vacancy-compensated In-doped Pca2₁ HfO₂, In on 6.25% of cation sites and vacancies on 1.56% of O sites, εxx = εyy = -2% referred to the polar phase's (111) plane, this phase's own lowest-energy orientation, one SQS realization, Hf₃₀In₂O₆₃ by HSE06 on r²SCAN+rVV10 geometries (remark: not checked against measurements) → energy of the highest filled state with respect to the polar Pca2_1 film's, with the anions as the alignment reference 0.00 eV, CBM position referenced to the CBM of the polar Pca21 film, using anion alignment -0.01 eV
antipolar orthorhombic (Pbca) HfO2 with Ba on 6.25% of the cation sites and compensating vacancies on 3.12% of the O sites, clamped to the polar phase's (001) plane at +2% biaxial strain, in its own lowest orientation, one quasi-random Hf30Ba2O62 cell by HSE06 on r²SCAN+rVV10 geometries (remark: not checked against measurements) → energy of the highest filled state with respect to the polar Pca2_1 film's, with the anions as the alignment reference -0.11 eV, CBM position referenced to the CBM of the polar Pca21 film, using anion alignment 0.29 eV
centrosymmetric orthorhombic (Pbcn) HfO₂ with La dopants on 6.25% of the metal sites and dopant-compensating vacancies on 1.56% of the O sites, εxx = εyy = -1% referred to the polar phase's (001) plane, this phase's own lowest-energy orientation, one SQS realization, Hf₃₀La₂O₆₃ by HSE06 on r²SCAN+rVV10 geometries (remark: not checked against measurements) → energy of the highest filled state with respect to the polar Pca2_1 film's, with the anions as the alignment reference -0.23 eV, CBM position referenced to the CBM of the polar Pca21 film, using anion alignment -0.35 eV
vacancy-compensated Sc-doped HfO₂ (monoclinic, P21/c) with 6.25% Sc on cation sites and 1.56% vacancies on O sites, εxx = εyy = -2% referred to the polar phase's (111) plane, this phase's own lowest-energy orientation, one SQS realization, Hf₃₀Sc₂O₆₃ by HSE06 on r²SCAN+rVV10 geometries (remark: not checked against measurements; the monoclinic phase is strongly distorted) → energy of the highest filled state with respect to the polar Pca2_1 film's, with the anions as the alignment reference -0.07 eV, CBM position referenced to the CBM of the polar Pca21 film, using anion alignment 0.32 eV
antipolar orthorhombic (Pbca) Hf0.5Zr0.5O2 with Mg on 6.25% of the cation sites and compensating vacancies on 3.12% of the O sites, clamped to the polar phase's (001) plane at +2% biaxial strain, in its own lowest orientation, one quasi-random Hf15Zr15Mg2O62 cell by HSE06 on r²SCAN+rVV10 geometries (remark: not checked against measurements) → energy of the highest filled state with respect to the polar Pca2_1 film's, with the anions as the alignment reference 0.02 eV, CBM position referenced to the CBM of the polar Pca21 film, using anion alignment -0.14 eV
tetragonal (P42/nmc) ZrO2 with Er on 6.25% of the cation sites and compensating vacancies on 1.56% of the O sites, clamped to the polar phase's (111) plane at +2% biaxial strain, in its own lowest orientation, one quasi-random Zr30Er2O63 cell by HSE06 on r²SCAN+rVV10 geometries (remark: not checked against measurements; the tetragonal cell is distorted, and is tetragonal only on average; 4f levels left out) → energy of the highest filled state with respect to the polar Pca2_1 film's, with the anions as the alignment reference -0.07 eV, CBM position referenced to the CBM of the polar Pca21 film, using anion alignment 0.62 eV
P42/nmc tetragonal ZrO₂, Zn on 3.12% of cation sites, compensating O vacancies on 1.56% of O sites, εxx = εyy = 0% referred to the polar phase's (111) plane, this phase's own lowest-energy orientation, one SQS realization, Zr₃₁ZnO₆₃ by HSE06 on r²SCAN+rVV10 geometries (remark: not checked against measurements) → energy of the highest filled state with respect to the polar Pca2_1 film's, with the anions as the alignment reference -0.20 eV, CBM position referenced to the CBM of the polar Pca21 film, using anion alignment 0.33 eV
vacancy-compensated Al-doped Pca2₁ HfO₂, Al on 12.5% of cation sites and vacancies on 3.12% of O sites, εxx = εyy = +2% referred to the polar phase's (001) plane, this phase's own lowest-energy orientation, one SQS realization, Hf₂₈Al₄O₆₂ by HSE06 on r²SCAN+rVV10 geometries (remark: not checked against measurements; a more distorted form of the stress-free polar phase is lower; the best-oriented polar phase is strongly distorted) → energy of the highest filled state with respect to the polar Pca2_1 film's, with the anions as the alignment reference 0.00 eV, CBM position referenced to the CBM of the polar Pca21 film, using anion alignment 0.02 eV
vacancy-compensated Sr-doped Hf₀.₅Zr₀.₅O₂ (monoclinic, P21/c) with 6.25% Sr on cation sites and 3.12% vacancies on O sites, εxx = εyy = 0% referred to the polar phase's (001) plane, this phase's own lowest-energy orientation, one SQS realization, Hf₁₅Zr₁₅Sr₂O₆₂ by HSE06 on r²SCAN+rVV10 geometries (remark: not checked against measurements) → energy of the highest filled state with respect to the polar Pca2_1 film's, with the anions as the alignment reference -0.05 eV, CBM position referenced to the CBM of the polar Pca21 film, using anion alignment 0.18 eV
monoclinic (P21/c) Hf0.5Zr0.5O2, clamped to the polar phase's (011) plane at -3% biaxial strain, in its own lowest orientation, one quasi-random Hf16Zr16O64 cell by HSE06 on r²SCAN+rVV10 geometries (remark: not checked against measurements) → energy of the highest filled state with respect to the polar Pca2_1 film's, with the anions as the alignment reference -0.12 eV, CBM position referenced to the CBM of the polar Pca21 film, using anion alignment -0.14 eV
antipolar o-HfO₂ (Pbca) with 6.25% Er cation substitution compensated by 1.56% vacancies on the O sublattice, εxx = εyy = 0% referred to the polar phase's (001) plane, this phase's own lowest-energy orientation, one SQS realization, Hf₃₀Er₂O₆₃ by HSE06 on r²SCAN+rVV10 geometries (remark: not checked against measurements; 4f levels left out) → energy of the highest filled state with respect to the polar Pca2_1 film's, with the anions as the alignment reference -0.12 eV, CBM position referenced to the CBM of the polar Pca21 film, using anion alignment 0.46 eV
vacancy-compensated Be-doped Pca2₁ ZrO₂, Be on 3.12% of cation sites and vacancies on 1.56% of O sites, εxx = εyy = +2% referred to the polar phase's (111) plane, this phase's own lowest-energy orientation, one SQS realization, Zr₃₁BeO₆₃ by HSE06 on r²SCAN+rVV10 geometries (remark: not checked against measurements) → energy of the highest filled state with respect to the polar Pca2_1 film's, with the anions as the alignment reference 0.00 eV, CBM position referenced to the CBM of the polar Pca21 film, using anion alignment 0.00 eV
vacancy-compensated Ga-doped Pca2₁ Hf₀.₅Zr₀.₅O₂, Ga on 12.5% of cation sites and vacancies on 3.12% of O sites, εxx = εyy = -2% referred to the polar phase's (001) plane, this phase's own lowest-energy orientation, one SQS realization, Hf₁₄Zr₁₄Ga₄O₆₂ by HSE06 on r²SCAN+rVV10 geometries (remark: not checked against measurements) → energy of the highest filled state with respect to the polar Pca2_1 film's, with the anions as the alignment reference -0.11 eV, CBM position referenced to the CBM of the polar Pca21 film, using anion alignment -0.08 eV
vacancy-compensated Y-doped Hf₀.₅Zr₀.₅O₂ (monoclinic, P21/c) with 12.5% Y on cation sites and 3.12% vacancies on O sites, εxx = εyy = +2% referred to the polar phase's (001) plane, this phase's own lowest-energy orientation, one SQS realization, Hf₁₄Zr₁₄Y₄O₆₂ by HSE06 on r²SCAN+rVV10 geometries (remark: not checked against measurements) → energy of the highest filled state with respect to the polar Pca2_1 film's, with the anions as the alignment reference 0.01 eV, CBM position referenced to the CBM of the polar Pca21 film, using anion alignment -0.07 eV